Computed values

The V_Y (q = 0) defect (13-fold site) in Y8Ru (P-62m, no. 189) (27-atom cell) was studied in vdW-DF-cx, where its mean density of states in a window of roughly ±0.4 eV centred on E_F equals 1.358 states/eV per atom.
The N_Se defect (next to 2 Pd and 1 Sn) in PdSnSe4 (C2/m, no. 12) (1 in 24) was studied in r²SCAN, where its calculated HOMO-LUMO energy gap ΔE_HL equals 0.120 eV.